SiMe3(NMe2) adsorbed on fluorinated rutile SnO2(110), with 4.7 terminal F and 4.7 bridging F per nm², coverage 0.78 per nm², intact / r²SCAN+rVV10 (remark: not checked against measurements; the gap nearly closes, so it's sensitive to the cell and method; depends on the slab's thickness; at best metastable, as a reacted form is lower in r2SCAN+rVV10) / adsorbate binding energy Eb (more negative = stronger binding) -1.31 eV
Al (space group No. 225), osmium impurity atoms dissolved / optB86b-vdW on r²SCAN geometries (remark: the same calculation in r2SCAN missed its lab check on differences between solutes) / equilibrium activation energy for diffusion by the vacancy mechanism, relative to its most stable site 2.53 eV